Computed values

With DFT (r2SCAN), we obtain for the magnesium niobium oxide Mg3Nb4O13 (space group P-1) (non-spin-polarized) an atomic volume of 13 Å3/atom.
With HSEsol, we obtain for the sodium lithium chloride NaLi3Cl4 (space group Cmmm) a calculated E_gap of 7.3 eV.
Calculations on RbAuBr4 (space group P21/c) with r2SCAN+rVV10 yield a shear modulus G of 6 GPa and a Young's modulus of elasticity of 17 GPa.
Calculations on the lanthanum zirconium tin silicide La2Zr3SnSi3 (space group P2_1) with DFT (r2SCAN) yield an enthalpy of formation of -0.8 eV/atom.
With DFT (r2SCAN), we obtain for the rubidium potassium iridium oxide Rb2KIrO6 (space group I4/m) a calculated E_gap of 0.7 eV.
Calculations on Lu2Mo2Ni15 intermetallic (space group R-3m) with DFT (r2SCAN) yield an enthalpy of formation of -0.2 eV/atom.
With DFT (r2SCAN), we obtain for VW9 intermetallic (space group I4/mmm) a total magnetic moment per atom of 0.0 Bohr magnetons per atom.
With DFT (r2SCAN), we obtain for the lanthanum iodide LaI5 (space group I4_122) an atomic volume of 53 Å3/atom.
With DFT (r2SCAN), we obtain for Rb4BaCdO4 (space group Cmc21) a ρ of 4.37 g/cc, an E_compound − E_competing phases of 55 meV/atom and an atomization energy per atom of 3.20 eV/atom.
Calculations on the sodium chromium oxide Na3CrO4 (space group Pmn2_1) with DFT-PBE yield an atomic volume of 15 Å3/atom.
With DFT (r2SCAN), we obtain for TiAl2Ge (space group I4/mmm) a ρ of 4.67 g/cc, an E_compound − E_competing phases of 25 meV/atom, an atomization energy per atom of 4.32 eV/atom and a Fermi-level density of states of 0.44 per eV per atom.
With DFT-PBE, we obtain for the rubidium gadolinium fluoride RbGd2F7 (space group R-3m) a largest local moment of 6.78 μ_B, a μ_0M_s of 0.00 T and a min(E_non-FM) − EFM of 0.0 meV per magnetic atom.